Measurements on AlFe3 (Fm-3m) find a density of 6.72 g/cm³. Within r2SCAN meta-GGA, AlFe₃ (space group P6₃/mmc) is found to have a density of 6.59 g/cm³, an energy above competing phases of 44 meV/atom, a cohesive energy of 4.53 eV/atom and a states at Fermi level of 0.46 per eV per atom.